Simulation summary

Formula, Symmetry, System, Functional, Remark, Result
ordered Hf0.5Zr0.5O2, Pc, "N_i, spin magnetic moments of 1 and 0 μB in charge states +4 and +3, respectively, metastable in charge state +3", DD-r2SCAN, one charge is never the lowest (negative U); an unsure charge correction; the host itself traps this carrier about as well, (4+/3+) level relative to the valence band maximum 0.96 eV; (4+/3+) level's depth below the conduction band minimum 5.37 eV
4H-SiC, -, "P_Si–Be_Si center, energetically preferred configuration in each charge state", DD-r2SCAN, not checked against measurements, (0/-) level relative to the valence band maximum 0.96 eV; linear pressure coefficient of ε(0/-1) − E_VBM -5 meV/GPa; pressure coefficient of EC − ε(0/-1) 8 meV/GPa